HF adsorbate on a clean TiO₂(101) substrate (anatase phase), 0.86 intact molecules per nm²; r²SCAN+rVV10; shortest F_ads–Ti_surf bond distance 2.38 angstrom; smallest H-acceptor separation among adsorbate-donated F-H···O hydrogen bonds 1.85 angstrom; largest F-H bond length change, adsorbed minus free molecule 0.033 angstrom
SiMe3F adsorbed on bare C54-TiSi2(001), 0.64 intact molecules per nm²; r²SCAN+rVV10 (remark: the thin slab distorts; the surface is metastable, as it has a lower form; at best metastable, as a reacted form is lower in r2SCAN+rVV10); shortest F_ads–Ti_surf bond distance 2.14 angstrom; largest Si-F bond length change, adsorbed minus free molecule 0.052 angstrom
atomic F adsorbed on clean Ti(0001), 0.84/nm² coverage; r²SCAN+rVV10 (remark: the slab's magnetism is unchecked; the slab's magnetism is probably much exaggerated); shortest F_ads–Ti_surf bond distance 2.08 angstrom
CH₂F₂ on clean TiN(100), 0.86 intact molecules per nm²; r²SCAN+rVV10 (remark: the program warned about an electronic state); shortest F_ads–Ti_surf bond distance 2.54 angstrom; largest C-F bond length change, adsorbed minus free molecule 0.013 angstrom; largest C-H bond length change, adsorbed minus free molecule -0.003 angstrom